Simulation summary

A neutral Cl vacancy in Cs2RuCl2Br4 (space group I4/mmm) (36-atom cell, from the pure elements) was studied in GGA-PBEsol, where its defect formation energy equals 1.72 eV.
The (110) surface of Rh$_2$SnY$_3$ (space group #123) (9.5-Å-thick slab) was studied in HSE (remark: doubtful: it includes the strain energy of another functional's geometry), where its surface energy equals 1.13 J/m².
The $\mathrm{V_{C}}^{0}$ defect (site 3 of 4) in C$_3$Ta$_2$Ti (space group #164) (relative to the pure elements, supercell of 48 atoms) was studied in PET-OMAD-S (machine-learned potential), where its defect formation energy equals 0.96 eV.
The (100) surface of AlInSe$_2$ (space group #140) (8.1-Å-thick slab) was studied in SG4, where its surface energy equals 0.12 J/m².
The (010) surface of AgAl$_2$MgSr (space group #44) (6.8-Å-thick slab) was studied in r²SCAN, where its work function equals 3.53 eV.
Within r²SCAN+rVV10, Al$_6$CoGe$_2$ (space group #189) (remark: doubtful: it includes the strain energy of another functional's geometry) is found to have an energy of formation of -0.12 eV per atom.
Within PBEsol+SOC, a (110) film of IrRh4 (about 8 Å thick ({210} on the underlying cubic axes), with Pt for the outermost Rh) is found to have a density of states within about 0.2 eV of the Fermi level of 1.390 states/eV per atom.
The (001) surface of C$_2$Hf$_2$Ti (space group #12) (11.7-Å-thick slab) was studied in HSE (remark: doubtful: it includes the strain energy of another functional's geometry), where its surface energy equals 2.19 J/m².
Within GGA-PBEsol, the (100) surface of NbP$_4$Ta$_3$ (space group #44) (4.9-Å-thick slab) is found to have a surface energy of 2.65 J/m².
Within r²SCAN, In substituting for Cd (site 1 of 3) in Cd3ZnSe4 (space group Pm) (1 in 12) is found to have a calculated widest gap near the Fermi level of 1.061 eV and a calculated gap between filled and empty levels of 0.000 eV.
Within DFT-LDA, KZrSe2F (010) (space group P21/m) (5.7 Å film) is found to have an electron affinity of 4.34 eV.
Sb substituting for Zn in Cd2ZnWO6 (space group P21/c) (1 in 4) was studied in GGA-PBEsol, where its calculated widest gap near the Fermi level equals 0.578 eV and its calculated gap between filled and empty levels equals 0.000 eV.
The $\mathrm{V_{Br}}^{0}$ defect in BrMo$_3$S$_3$ (space group #148) (supercell size: 28 atoms) was studied in MS0, where its density of states within about 0.4 eV of the Fermi level equals 0.538 states/eV per atom.
The $\mathrm{As_{Se}}$ defect (site 1 of 2) in a sheet of ReSeTe (substitution level 1/12) was studied in r²SCAN+SOC (remark: doubtful: it includes the strain energy of another functional's geometry), where its substitution energy equals 0.97 eV.
Within GGA-PBEsol, the (110) surface of YbGa (space group Pm-3m) (7.5 Å film) is found to have a work function of 3.64 eV.
Within GGA-PBEsol, Ag5AuSn4Sb4 (space group P-1) (remark: doubtful: the cells may differ in a second way, such as a distortion that only some of them made, so their differences needn't come from the stated change) is found to have a volume of 23.4 Å³ per atom.
A (001)-oriented slab of germanium ditelluride (thickness ≈ 12 Å) was studied in DFT-LDA, where its ionization potential equals 5.20 eV.
The $\mathrm{Pt_{Co}}$ defect in CoMn$_3$Si$_2$V$_2$ (space group #160) (substitution level 1/4) was studied in r²SCAN, where its substitution energy equals 0.37 eV.
Within DFT-LDA, the (100) surface of GeLaRu (space group #129) (8.6-Å-thick slab) (remark: doubtful: it includes the strain energy of another functional's geometry) is found to have a surface energy of 1.35 J/m².
The (110) surface of Ag$_3$Al$_2$Cu (space group #99) (10.7-Å-thick slab) was studied in GAM (remark: doubtful: it includes the strain energy of another functional's geometry), where its surface energy equals 1.15 J/m².
The $\mathrm{V_{Si}}^{0}$ defect (site 2 of 5) in C$_3$Ge$_5$Si$_5$Sn$_3$ (space group #6) (supercell size: 32 atoms) was studied in r²SCAN, where its largest shift of a host atom equals 0.398 Å.
Within HSE, a neutral Cu vacancy in Pt5Cu3 (space group R-3m) (32-atom cell) is found to have a density of states within about 0.4 eV of the Fermi level of 0.472 states/eV per atom.
The $\mathrm{B_{i}}^{0}$ defect in MgPdZr (space group #157) (relative to the pure elements, supercell of 27 atoms) was studied in r²SCAN, where its defect formation energy equals -0.07 eV.
Within r²SCAN, Pt substituting for Na (site 1 of 2) in Na2Li2NpO5 (space group Cm) (1 in 8) (remark: doubtful: the cells may be in different spin or electronic states, so their differences needn't come from the stated change) is found to have a calculated widest gap near the Fermi level of 0.944 eV and a calculated gap between filled and empty levels of 0.182 eV.
Within r²SCAN, the $\mathrm{Sb_{Zn}}$ defect (site 1 of 2) in BeMgTe$_4$Zn$_2$ (space group #156) (substitution level 1/8) is found to have a lattice constant a of 4.306 Å, a lattice constant c of 14.52 Å, a mean distance from the doped site to its 4 nearest neighbours of 3.003 Å and a change in volume per atom of 2.792 %.
A 2D sheet of Br$_2$CdFTl (space group #11) (1-layer slab) was studied in HSE, where its calculated smallest direct gap equals 4.396 eV.
The neutral vanadium self-interstitial in NbO$_{10}$Ta$_2$V (space group #38) (relative to the pure elements, supercell of 28 atoms) was studied in OFR2 (remark: doubtful: it includes the strain energy of another functional's geometry), where its defect formation energy equals -1.24 eV.
Within r²SCAN, PrCu9Cd2 (space group P4/mbm) is found to have a density of states within about 0.4 eV of the Fermi level of 0.559 states/eV per atom, a spin polarisation near the Fermi level of 32.79 % and a largest spin moment on one atom of 2.011 μB.
The $\mathrm{Hg_{Ag}}$ defect (8-fold site) in Ag$_2$AlF$_7$Zn (space group #74) (substitution level 1/8) was studied in r²SCAN+D3(BJ)-ATM, where its net spin moment of the cell equals 1 μB and its largest spin moment on one atom equals 0.398 μB.
Within DFT-LDA, the (0001) surface of Ag3In (space group P63/mmc) (9.5 Å film) is found to have a calculated band gap of 0.00 eV.
The (010) surface of GeN$_2$OSi (space group #9) (5.6-Å-thick slab) was studied in MACE-MPA-0 (machine-learned potential), where its surface energy equals 1.66 J/m².
The (11$\bar{2}$0) surface of O$_6$PbRuTe (space group #149) (10.5-Å-thick slab) was studied in HLE16, where its largest spin moment on one atom equals 1.695 μB.